{"formula": "Al2VBO6", "sg": "Pnma", "xc": "r2SCAN+U", "incompressibility [GPa]": 222}
{"formula": "Cs2AgLaCl6", "sg": "Fm-3m, No. 225", "xc": "r2SCAN", "incompressibility [GPa]": 26}
{"formula": "TiTa2VC4", "sg": "I4/mmm, No. 139", "xc": "r2SCAN", "incompressibility [GPa]": 300}
{"formula": "Ba2ZnAs2", "sg": "Ibam", "xc": "r2SCAN+rVV10", "incompressibility [GPa]": 43}
{"formula": "Mo3O8Cl2", "sg": "P1", "xc": "r2SCAN+rVV10", "incompressibility [GPa]": 34}
{"formula": "SrAlSi", "sg": "P-6m2", "xc": "r2SCAN", "incompressibility [GPa]": 56}
{"formula": "AcAl2Ge2", "sg": "P-3m1", "xc": "r2SCAN", "incompressibility [GPa]": 69}
{"formula": "GdPtGeH", "sg": "P-6m2", "xc": "r2SCAN", "incompressibility [GPa]": 132}